Compound  Space group  System  Theory  Remark  Result
monoclinic zirconium(IV) oxide  -  silicon substitutional on zirconium next to a nitrogen substitutional on oxygen, charge 0, spin 1/2, on the O site with 4 Zr at a mean 2.21 Å, about C1 symmetry, nucleus: Zr with 6 O at 2.00 to 2.27 Å and 1 N at 2.86 Å, 2.86 Å from the atom with the most spin  r²SCAN on HSE06 geometries  this charge is never the stable one  ⁹¹Zr quadrupole coupling constant C_Q -54.7 MHz; Voronoi spin population of the atom 0.003 electrons
ordered Hf0.5Zr0.5O2  Pc  carbon substitutional on oxygen next to an aluminum substitutional on zirconium, polar orthorhombic phase, Hf and Zr in alternate (001) planes, charge 0, spin 1/2, on the O site with 1 Hf and 2 Zr at a mean 2.11 Å, about C1 symmetry, nucleus: Zr with 7 O at 2.11 to 2.29 Å, 3.09 Å from the atom with the most spin  DFT-HSE06  -  ⁹¹Zr quadrupole coupling constant C_Q 15.6 MHz; quadrupolar asymmetry parameter η_Q 0.71; Voronoi spin population of the atom 0.009 electrons; s-orbital spin population in the atom's PAW sphere 0.003 electrons; d-orbital spin population in the atom's PAW sphere 0.007 electrons
monoclinic hafnium(IV) oxide  -  zirconium substitutional on hafnium next to an yttrium substitutional on hafnium, charge 0, spin 1/2, about C1 symmetry, nucleus: Zr with 7 O at 1.99 to 2.26 Å, part of the defect, 3.72 Å from the atom with the most spin  DFT-HSE06  the sign means little, as η is near 1  ⁹¹Zr quadrupole coupling constant C_Q -28.7 MHz; quadrupolar asymmetry parameter η_Q 0.94